Simulation summary

compound, symmetry, case, method, remark, result
CaF2(111) surface, -, "top Ca atom (originally bonded to 7 F) carrying 1 H (the surface has 1 F fewer), 1.52 nm² surface cell", r2SCAN+rVV10, -, Bader charge q of the calcium atom 1.68 e; Ca atom outward displacement 0.00 Å; minimum bond length of the Ca atom to the surface 2.33 Å; number of bonds still linking the Ca atom to the surface 6
COOH on the cymene-covered Ru(10-15) surface (0.6 cymene nm⁻²), -, "1.69 nm² cell, cymene: p-cymene", rev-vdW-DF2, this method missed its lab check on clean surfaces; the search may have missed a lower arrangement of the layer; the clean surface's cell may differ in width, adsorption energy penalty vs. the clean surface (positive = weaker binding) -0.05 eV
TaN, P-62m, "cleavage on the (11-20) plane, ε-phase structure, cut between atomic planes 1.58 Å apart, with N outermost on one side and Ta on the other", r²SCAN, r2SCAN probably overstates the clean faces' magnetism, rigid decohesion energy at an opening of 0.15 Å 0.274 J/m2; rigid decohesion energy at an opening of 0.3 Å 0.915 J/m2; rigid decohesion energy at an opening of 0.45 Å 1.720 J/m2; rigid decohesion energy at an opening of 0.5 Å 2.001 J/m2; rigid decohesion energy at an opening of 0.6 Å 2.560 J/m2; rigid decohesion energy at an opening of 0.8 Å 3.601 J/m2
cubic indium aluminum arsenide InAl3As4, P-43m, "point defect Ti_i, ordered alloy", r²SCAN, the spin is unsure; a lower state may be missing, "local magnetic moment on the Ti atom in charge state +1, within its PAW sphere 1.86 μB"